{"compound": "CdC4N2H4Cl2", "space_group": "C2/m, no. 12", "method": "HISS", "calculated bandgap energy [eV]": 4.5}